Simulation summary

| Formula | Space group | Functional | Electronic density of states near the Fermi level (within about 0.2 eV) [states/eV per atom] | ħω_p (directional average) [eV] | in-plane Drude plasma frequency [eV] | Bare c-axis plasma frequency ω_p,c [eV] | Direction-averaged ρλ [10⁻¹⁶ Ω m²] | ρλ perpendicular to the c-axis [10⁻¹⁶ Ω m²] |
|---|---|---|---|---|---|---|---|---|
| LaIr2B2C | I4/mmm | DFT (PBEsol) | 0.396 | 4.751 | 5.154 | 3.820 | 12.74 | 11.46 |